Cs$_{2}$SnI$_{6}$ double perovskite, (111) slab, film thickness 6.7 Å by PET-MAD-S 1.6 (machine-learned potential) => surface energy σ 0.07 J/m2
tetragonal MoPO5 (P4/n) by HSE06@PBE => calculated highest occupied to lowest unoccupied eigenvalue gap 2.367 eV, maximum spin magnetic moment on a single atom 0.820 μB
Mg$_{4}$SSe$_{3}$ (R3m), (11$\bar{2}$0) slab, film thickness 8.2 Å by HSE06 => VBM depth below vacuum 6.96 eV
ZrTa$_{2}$C$_{3}$ (Pmmm), neutral C self-interstitial, 24-atom supercell, referenced to the pure elements by PET-OMAD-S (machine-learned potential) => formation energy E$_{f}$ 4.35 eV